Calculated properties

triclinic Al3GaIn2Sb6 (space group P1), neutral indium vacancy, 36-atom cell, from the pure elements
functional: BEEF-vdW
remark: doubtful: it includes the strain energy of another functional's geometry
defect formation energy: 1.76 eV

triclinic Sn3Ge5SeTe7 (space group P1), neutral native tellurium interstitial, 32-atom cell, from the pure elements
functional: MACE-MPA-0 (machine-learned potential)
defect formation energy: 1.75 eV

tetragonal AuRh4La2As3 (space group P-4m2), neutral rhodium vacancy (site 2 of 3), 30-atom cell, from the pure elements
functional: HSE06
remark: doubtful: it includes the strain energy of another functional's geometry
defect formation energy: 1.70 eV

monoclinic ordered Ge1.5Si3.5C (space group Cm), neutral germanium vacancy (next to 4 Si), 36-atom cell, from the pure elements
functional: r2SCAN
defect formation energy: 2.31 eV

orthorhombic Sn4AuSb3 (space group Pmn21), neutral tin-on-gold antisite defect, 32-atom cell, from the pure elements
functional: vdW-DF2
remark: doubtful: it includes the strain energy of another functional's geometry
defect formation energy: 0.46 eV

orthorhombic Pd4FeTi (space group Cmmm), neutral palladium vacancy (site 1 of 2), 36-atom cell, from the pure elements
functional: r2SCAN+rVV10
remark: doubtful: it includes the strain energy of another functional's geometry
defect formation energy: 2.13 eV

tetragonal Ga10NiCoSc2 (space group P4/mmm), neutral carbon at an interstitial site, 28-atom cell, from the pure elements
functional: PBEsol
defect formation energy: 2.05 eV

tetragonal AlCo3Y2Ge4 (space group P-4m2), neutral yttrium vacancy, 30-atom cell, from the pure elements
functional: rVV10
remark: doubtful: it includes the strain energy of another functional's geometry
defect formation energy: 3.59 eV